First-principles data

We ran HSE06 hybrid DFT on Cr2MoNbC2 (P4mm) and found that its DOS within ~0.4 eV of EF is 0.497 states/eV per atom.

We ran LAK on Ag2Ir2Ca3BaN2 (Fmmm) and found that its DOS within ~0.4 eV of EF is 0.365 states/eV per atom.

We ran WC on AgCuSc2 (P4/mmm) and found that its DOS within ~0.4 eV of EF is 0.923 states/eV per atom.

When Bi2Sn3Cd3AsSb3 (Cm) is calculated with GGA-PBEsol, the DOS within ~0.4 eV of EF is 0.244 states/eV per atom, the shear modulus (VRH average) is 11.00 GPa, the aggregate Young's modulus Y (VRH) is 30.22 GPa, the highest Γ-point phonon frequency of the simulation cell is 216.8 cm⁻¹, the enthalpy of mixing ΔH_mix from the R3m end members CdSnAsSb and CdSnBiSb is -3.186 meV per atom and the ν (Hill average) is 0.374.

We ran AM05 on ordered W0.75Mo0.25Si2 (P4/mmm) and found that its DOS within ~0.4 eV of EF is 0.112 states/eV per atom.

When PdPt2Si (Fmmm) is calculated with r2SCAN meta-GGA, the DOS within ~0.4 eV of EF is 0.326 states/eV per atom.

We ran TM on La6Pb3O2 (I4/mmm) and found that its DOS within ~0.4 eV of EF is 0.569 states/eV per atom.

When Gd5YAg4Al2 (I4/mmm) is calculated with HSE06 hybrid DFT, the DOS within ~0.4 eV of EF is 0.573 states/eV per atom, the electron spin polarization in an energy window around EF is 21.38 %, the maximum site-projected spin moment is 7.254 Bohr magnetons and the enthalpy of mixing ΔH_mix from the P4/mmm end members Y3Ag2Al and Gd3Ag2Al is 0.073 meV per atom.

When B2 HfCo is calculated with r2SCAN meta-GGA, the DOS within ~0.4 eV of EF is 0.431 states/eV per atom, the electron spin polarization in an energy window around EF is 64.66 %, the highest Γ-point phonon frequency of the simulation cell is 187.9 cm⁻¹ and the maximum site-projected spin moment is 1.413 Bohr magnetons.

We ran mBEEF on W3NbSe7Te (P3m1) and found that its DOS within ~0.4 eV of EF is 0.282 states/eV per atom.

When V4WCr (P4/mmm) is calculated with MS1, the DOS within ~0.4 eV of EF is 1.218 states/eV per atom.

When GaAlZn4Sr2Ge2 (Amm2) is calculated with PBEsol+D3(BJ), the DOS within ~0.4 eV of EF is 0.229 states/eV per atom.

When ordered TiS1.25Te0.75 (P3m1) (uniaxial strain ∥ [11-20]: +2.4%, transverse dimensions constant) is calculated with r2SCAN+D3(BJ)-ATM, the DOS within ~0.4 eV of EF is 0.486 states/eV per atom, the total energy per atom referenced to zero strain is 3.960 meV per atom and the σ_uniaxial (tensile > 0) is 2.461 GPa.

We ran HSE06 hybrid DFT on Pd6Mg4SbAs (C2/m) and found that its DOS within ~0.4 eV of EF is 0.272 states/eV per atom.

When SnInPt (F-43m) is calculated with OFR2 (remark: doubtful), the DOS within ~0.4 eV of EF is 0.349 states/eV per atom.

When Ag3Sc2 (I4/mmm) is calculated with DFT-LDA, the DOS within ~0.4 eV of EF is 0.731 states/eV per atom.